We ran r2SCAN on HSE06 geometries on a nearest-neighbor v_P–Hᵢ pair in zinc-blende GaP (space group F-43m) (charge +1, spin 1/2, about Cs symmetry, nucleus: Ga with 1 H at 1.60 Å and 3 P at 2.35 to 2.36 Å, 3.91 Å from the atom with the most spin) (remark: this charge is never the stable one) and found that its net spin on the atom (in its Voronoi cell) is 0.034 electrons.

We ran r2SCAN+rVV10 on a gain peak (mostly the antisymmetric C-H stretch of CH2 bonded to C and Zn) in the infrared difference spectrum (after less before, reacting groups only, field normal to the surface, 20 cm-1 line width) of the step ZnEt2 → ZnEt* + Et* on bare Mo(110) (1.1 nm² cell) (remark: such values missed their lab check in r2SCAN+rVV10; the product may have lower forms) and found that its harmonic wavenumber is 3043 cm-1.

When the surface step Ru(cyclo[CH₂CHCHCHCHCH])* → Ru* + cyclo[CH₂CHCHCHCHCH]* on O-precovered Ru(10-15) (11.8 O nm⁻²) (1.35 nm² cell) is calculated with RPBE//rev-vdW-DF2 (remark: the layer rearranges into a higher form than its reference, and a lower one may exist; an adsorbed state may be short-lived; the barrier may be too high, as the path starts above the reactants' lowest state; the search may have missed a lower arrangement of the layer; a lower path may have been missed; only an estimate, as no saddle converged), the reverse activation barrier from the separately adsorbed products is 1.55 eV.

We ran HSEsol on the La_Al defect in α-Al₂O₃ (space group R-3c) (in its lowest form at each charge) (remark: not checked against measurements) and found that its relaxation volume (charge 0) is 17.4 Å³, its slope of the formation energy with tensile biaxial strain in the (001) plane (charge 0) is -611 meV/% and its slope of the formation energy with tensile strain under uniaxial stress along [100] (charge 0) is -215 meV/%.

When an O atom (bonded to O, and to In of the surface) of intact adsorbed O2 on clean InP(110) (coverage 0.68 per nm²) is calculated with r2SCAN ΔSCF on r2SCAN+rVV10 geometries (remark: not checked against measurements; a bond of the surface opens), the initial-state part of the O 1s shift (relative to O bonded to 2 H in gaseous H2O) is 1.67 eV.

When the Brᵢ defect in Pd (space group Fm-3m) (under 1 bar of Br2, if no compound forms) is calculated with r2SCAN+rVV10 on rescaled r2SCAN geometries (remark: not checked against measurements; run without spin, though r2SCAN would give the crystal moments; the small cell strains the interstitial, raising its energy), the log10 of the solubility in Br atoms per host atom (100 °C) is -58.2, the log10 of the solubility in Br atoms per host atom (400 °C) is -34.5 and the log10 of the solubility in Br atoms per host atom (800 °C) is -23.5.

We ran optB88-vdW on rev-vdW-DF2 geometries on an ordered monolayer of the thiol C2H6S (R-SH → RS* + ½ H2, R = ethyl) on bare RuAl(110) (5.32 molecules per nm², 2 per cell) (remark: not checked against measurements; r2SCAN+rVV10's magnetism here may be an artefact) and found that its reaction energy per molecule (from the uncoated surface and the gas, negative if favourable) is -2.10 eV.

When HfS₂ (space group P-3m1) (1T polytype, in tension along [10-10], other stresses relaxed) is calculated with r2SCAN+rVV10 (remark: past the first instability in r2SCAN+rVV10), the shortest Hf-S distance (among the unstrained crystal's neighbours, at the highest stress) is 2.53 Å and the longest Hf-S distance (among the unstrained crystal's neighbours, at the highest stress) is 2.88 Å.

We ran HISS + transition-state theory with a kT/h prefactor on V_O defect in the interface region of HfO₂ on Ge(001) (1.2 Å into the amorphous HfO2 from interface 1, the upper (001) face of Ge against HfO2, total charge +1, reaction: H in the O vacancy → the vacancy + H on a nearby anion) (remark: one path at one site in one model; the products have a lower arrangement; not checked against measurements) and found that its log10 of the zero-point-corrected reverse rate per second (at 125 °C) is 7.6 and its log10 of the zero-point-corrected reverse rate per second (at 400 °C) is 10.0.

We ran r2SCAN+rVV10 on the band of the rock of CH3 bonded to N (mixed with the antisymmetric N-C stretch of CH3 bonded to N; the 3rd highest in wavenumber of 3 such; 7 modes per cell) at the reacting site after the step Hf(NMe2)4 → Hf(NMe2)3* + NMe2* on Ge(100)-p(2×2) (clean, buckled dimers) (1.3 nm² cell) (remark: the product may have lower forms) and found that its harmonic wavenumber (intensity-weighted mean) is 1079 cm-1 and its harmonic wavenumber with D in place of H is 830 cm-1.

We ran DFT-HSE06 on the Sb_P defect in ordered In₀.₅Al₀.₅P (space group P-4m2) and found that its distance from the Sb atom to its nearest neighbour, Al (charge +1) is 2.62 Å, its displacement of the Sb atom from the lattice site (charge +1) is 0.07 Å, its distance from the Sb atom to its nearest neighbour, Al (charge 0) is 2.60 Å and its displacement of the Sb atom from the lattice site (charge 0) is 0.00 Å.

When vacancy-mediated iron diffusion in RuSi (space group Pm-3m) (on Ru's site, paired with a vacancy of Ru) is calculated with RPBE on r2SCAN geometries (remark: not checked against measurements; an upper bound; activation energies built on it missed their lab check), the migration barrier (in all three dimensions) is 3.56 eV and the top of the highest hop in which the guest moves (above the lowest guest-vacancy pair) is 2.97 eV.

When the Au_Zn defect in cubic ZnSe (net spin 2 μB at charge +1 and 1 μB at charge 0) is calculated with DFT-HSE06 (remark: from an extrapolated curve; such barriers missed their lab check, and real ones can be far lower), the classical capture barrier from the configuration-coordinate curves (hole capture at charge 0) is 0.00 eV and the Marcus capture barrier (hole capture at charge 0) is 0.00 eV.

We ran PBEsol + non-self-consistent spin-orbit coupling on rescaled r2SCAN geometries on a free-standing 0.97 nm diameter [2-1-10] nanowire of Re (space group P6₃/mmc) (14 atoms per repeat, 300 K, current along the wire) (remark: not checked against measurements) and found that its ballistic conductance (Fermi level shifted by -0.2 eV) is 12.5 G₀, its ballistic conductance (Fermi level shifted by -0.1 eV) is 11.6 G₀, its ballistic conductance (Fermi level shifted by +0.1 eV) is 12.5 G₀ and its ballistic conductance (Fermi level shifted by +0.2 eV) is 11.9 G₀.

We ran B3LYP-D4/C-PCM on the second intermediate in the aqueous cleavage of the Si-O bond of Si(OH)F2-OSi(OH)3 (a cluster model of SiO2) by HO2⁻ (keeping its O-O bond) (3 further explicit waters, etchant at 1 mol/L, associative path; at this point: adduct) and found that its Si-O distance (bond to the leaving group) is 1.732 Å.

We ran ωB97M-V/SMD//B3LYP-D4 on SiF₃-CH₂F(aq) (before any attack on the bond shown by the dash) and found that its Si-C Wiberg bond order (bond to the leaving group) is 0.80, its intrinsic atomic orbital charge on the central Si is 2.04 e, its intrinsic atomic orbital charge on the leaving C is -0.39 e, its HOMO energy is -11.935 eV and its LUMO energy (may be a diffuse state) is 0.818 eV.

We ran r2SCAN+rVV10//rev-vdW-DF2 on splitting of chemisorbed AlH(CH₃)₂Cl into adsorbed Al(CH₃)₂Cl and a hydrogen adatom on Al-terminated NiAl(100) (remark: this method puts whole depositions too far uphill; a bond is so stretched that an adsorbate may be little more than its pieces) and found that its reaction energy (each species adsorbed separately) is -0.11 eV.

We ran r2SCAN on HSE06 geometries on Pd on C's site in C (space group Fd-3m) (charge 0, spin 1, about C3v symmetry, nucleus: C with 4 C at 1.54 to 1.56 Å, 2.95 Å from the atom with the most spin, mean of 3 alike) (remark: in a test radical the isotropic part was over 25% off the all-electron value) and found that its isotropic ¹³C hyperfine coupling a is 8.77 MHz and its axial ¹³C hyperfine coupling b (A∥ = a + 2b) is -0.58 MHz.

When the breaking of the Si-Ge bond in a cluster model of SiGe, SiH₃-GeH₃, by HF with H₃O⁺ participation in the aqueous phase (3 further explicit waters, etchant at 1 mol/L, its parts already together, direct path with no adduct) is calculated with DLPNO-CCSD(T)/CBS//B3LYP-D4 plus ωB97M-V/SMD solvation (remark: this method missed its lab check; the change with temperature is unreliable; ωB97M-V's barriers for Ge and SiGe are far above those from measured etch rates), the log10 of the Eyring rate per bond in s⁻¹ (80 °C, 1 mol/L of preassociated etchant) is -7.2.

When HfNCl₃* → HfCl₃* + N* on the Hf/N-terminated HfN(100) surface is calculated with harmonic transition-state theory on optB88-vdW//rev-vdW-DF2 (remark: the same calculation in rev-vdW-DF2 missed its lab check on barriers; the saddle has no imaginary mode on a rigid slab; the barrier may be too low, as DFT didn't follow the whole path), the log10 of the forward rate constant in s⁻¹ (200 °C) is -27.3, the log10 of the forward rate constant in s⁻¹ (300 °C) is -20.3, the log10 of the forward rate constant in s⁻¹ (400 °C) is -15.4 and the log10 of the backward rate constant in s⁻¹ (300 °C, per site at unit coverages) is 4.2.

When wurtzite AlN alloyed with Ca and Zr at 8.33% and 8.33% of the cation sites, respectively ((0001) film at -3% biaxial strain, one quasi-random Al40Ca4Zr4N48 cell, lowest unconstrained path found for polarization reversal in 48 formula units) is calculated with DFT (LDA) (remark: not checked against measurements), the switching barrier is 77.3 meV per formula unit.

When the pre-reaction complex of the gas-phase ligand exchange TiHF₃ + BH₃ → TiH₂F₂ + BH₂F (singlet) is calculated with PBE0-D3(BJ)//ωB97X-D3(BJ) (remark: not checked against measurements), the enthalpy at 298 K relative to the separated reactants is -186.4 kJ/mol.

When nickel hopping between interstitial positions in IrSi (space group Pnma) (axes b < a < c) is calculated with PBEsol on r2SCAN geometries (remark: not checked against measurements), the migration barrier (along [010]) is 1.84 eV, the migration barrier (in all three dimensions) is 2.56 eV and the solution energy at the highest saddle (against bulk Ni) is 2.54 eV.

We ran DFT-r2SCAN on InAlP₂ (P-4m2) with C replacing 1.56% of the P atoms, i.e. 3.4×10²⁰ C atoms per cm³ (ordered alloy, periodic array of neutral dopants, at the undoped r2SCAN lattice) (remark: not checked against measurements) and found that its change from spin-orbit coupling in the Fermi level's depth in the band (undoped host with as many holes in rigid bands) is 0.024 eV.